DFT (r2SCAN) gives interstitial N at the coincidence interface of Si-terminated NiSi2(111) with N-terminated TiN(111) (interfacial solute density of one atom per 0.88 nm², 7:12 surface cells in coincidence at 10.9°, TiN side strained by -2.8% and -2.8%) (remark: not checked against measurements; an idealized interface, with no sites tried inside the TiN; the fracture surfaces are metastable; the conductor would break within itself first) a ΔE_FS of an interstitial solute, bulk NiSi2 site to NiSi2 fracture surface (negative if bound) of -2.46 eV.